NiIn2S4 (Fd-3m): calculated and measured properties

Lattice constant a
- calculated, GGA-PBEsol: 10.37 Å
- lab: 10.464 Å (spinel)
- lab: 10.485 Å (inverse spinel)
- lab: 10.518 Å (spinel)
- lab: 10.5 Å (spinel, 298 K)

Density
- calculated, GGA-PBEsol: 4.963 g/cm³
- lab: 4.8 g/cm³ (inverse spinel)